compound & symmetry & case & theory & remark & magnetic moment [μB/atom] & measured \\
\hline
MoMnIrSi & F-43m & (110) surface, 8.4 Å film & PBEsol & doubtful & 0.59 & - \\
Na2PuCl6 & C2/m & - & r²SCAN & - & 0.44 & - \\
UAsS & P4/nmm, #129 & (100)-oriented surface, 7.6 Å film & r²SCAN & - & 0.77 & - \\
CoRh₄ & I4/mmm, #139 & - & r²SCAN & - & 0.59 & - \\
PdNiCo₃Fe₅ & Cm, #8 & - & PBEsol & - & 1.96 & - \\
PuTe2 & P4/nmm & (101) surface, 7.8 Å film & BEEF-vdW & - & 1.67 & - \\
OsScCa₂O₆ & P2₁/c, #14 & - & PBEsol & not the ground state & 0.29 & - \\
OsKOCl₄ & C2/m, #12 & - & rVV10 & doubtful & 0.13 & - \\
SrCuCo2F8 & Cmmm & - & r2SCAN+rVV10 & - & 0.58 & - \\
Sn₃NiFe₂ & Cmmm, #65 & - & PBEsol & - & 0.45 & - \\
MnBiSe₃ & P2₁/m, #11 & - & MS1 & - & 0.70 & - \\
Sn₈NiMn₃ & P422, #89 & - & PBEsol & not the ground state & 0.47 & - \\
PdEuP & P6₃/mmc, #194 & - & PBEsol+U+SOC & - & 2.22 & - \\
NaCuF3 & Pnma & (001) surface, 5.4 Å film & HSE06 & doubtful: two programs disagree under PBEsol & 0.20 & - \\
TiMn2Sb & Fm-3m & (110) surface, 6.4 Å film & r²SCAN & doubtful & 1.43 & - \\
Ni₈Co₃ & C2/m, #12 & (100)-oriented surface, 3.8 Å film & r²SCAN & - & 1.10 & - \\
Ni₂Cu₃Rh₃ & Amm2, #38 & - & LDA & doubtful & 0.00 & - \\
Tl₂Ag₂USe₄ & C2/m, #12 & (010)-oriented surface, 4.2 Å film & HSE06 & - & 0.22 & - \\
FeLa₃C₃ & Cmcm, #63 & (001)-oriented surface, 5.4 Å film & PBEsol & - & 0.14 & - \\
MoYO₃ & Pnma, #62 & (100)-oriented surface, 8.8 Å film & HSE12s & not the ground state & 0.60 & - \\
Hg₂U & P6/mmm, #191 & (11-20)-oriented surface, 10.1 Å film & HSEsol & - & 1.10 & - \\
HfFe₂F₈ & I-42m, #121 & (110)-oriented surface, 7.0 Å film & PBEsol+U & - & 0.73 & - \\
Rh2O3(II)-type ferric oxide & - & - & r²SCAN & - & 2.00 & Fe2O3 (γ): saturation moment per atom = 0.46 μB \\
Ni₄Pd & - & slab model of the (110) surface, about 8 Å thick ({210} on the underlying cubic axes) & HSEsol & - & 0.78 & - \\
Ni₅Mn & P-62m, #189 & (10-10)-oriented surface, 14.8 Å film & optB88-vdW & - & 1.06 & - \\
La₃GeN & - & slab model of the (100) surface, about 10 Å thick (on the ordered crystal's own axes), with Gd for the outermost La & HSE06 & - & 1.05 & - \\
InMoO₄ & P2₁/c, #14 & (001)-oriented surface, 7.3 Å film & LDA & - & 0.00 & - \\
Ag₃MnS₄ & I-42m, #121 & - & PBEsol & - & 0.25 & - \\
Pd₂Co₅Fe & P3m1, #156 & (11-20)-oriented surface, 5.1 Å film & HSE06 & doubtful: the cells may be in different spin or electronic states, so their differences needn't come from the stated change & 1.72 & - \\
MgCr5Se8 & F-43m & - & PBEsol & - & 1.14 & - \\
CoRh₂Ru & R-3m, #166 & (11-20)-oriented surface, 4.0 Å film & PBEsol & - & 0.47 & - \\
RuCrMo₂N₄ & P-3m1, #164 & (10-10)-oriented surface, 7.3 Å film & r²SCAN & - & 0.31 & - \\